formula	symmetry	system	theory	remark	net magnetic moment μ [μ_B/atom]
trigonal CoNiCu6(11-20) surface	No. 156	thickness t = 5.0 Å	hybrid DFT (HSE06)	-	0.37
CoPdNi4	P3m1	-	hybrid DFT (HSE06)	-	0.87
tau-manganese aluminum	No. 123	-	DFT-PBEsol	-	1.13
tetragonal MnFeCoPd(110) surface	No. 99	thickness t = 5.8 Å	DFT-PBEsol	-	2.10
tetragonal Hf4ZrCo5(110) surface	No. 123	thickness t = 8.8 Å	DFT (r2SCAN)	-	0.25
monoclinic In2MnZr2S6(010) surface	No. 12	thickness t = 10.9 Å	hybrid DFT (HSE06)	not the ground state	0.45
SrCuCo2F8	Cmmm	(100) surface, 10.2 Å film	HISS	-	0.58
cubic TaMn2Ge(110) surface	No. 225	thickness t = 6.2 Å	r2SCAN+rVV10	-	1.40